- orthorhombic AgAu₄ClI₄ in I2₁2₁2₁, no. 24: r2SCAN calculated band gap E_g 2.01 eV
- smirnite (Bi₂O₅Te): r2SCAN+rVV10 density 7.97 g cm⁻³, E_hull (compound itself excluded from the hull) -14 meV per atom, E_coh 4.06 eV per atom; vs experimental value: density = 7.78 g/cm³ (smirnite, specific gravity)
- tetragonal Ge₃Hf₄SnTe₄ in P-42m, no. 111: r2SCAN compression modulus 39 GPa
- orthorhombic N₄Y₃Zr in Cmmm, no. 65: r2SCAN atomic volume 13.8 Å³ per atom